Computed values

AuZrAsO₅ in C2/c, No. 15
functional: r²SCAN
atomic volume: 14.9 Å³/atom

CuHfO3 in R3c
functional: mBEEF
theoretical electronic band gap: 0.00 eV

Y₂Cu₃Si in R3̄m, No. 166
functional: PET-OMat-S (machine-learned potential)
isotropic shear modulus μ (Hill approximation): 40.13 GPa
E_Hill: 104.8 GPa
elastic stiffness coefficient c11: 152.2 GPa
elastic stiffness coefficient c12: 64.78 GPa
elastic stiffness coefficient c13: 60.08 GPa
elastic stiffness coefficient c33: 137.8 GPa

Ta₄W in R3̄m, No. 166, -3% uniaxial strain along [11-20]
functional: HSE06
remark: doubtful
strain energy E_s: 10.94 meV atom⁻¹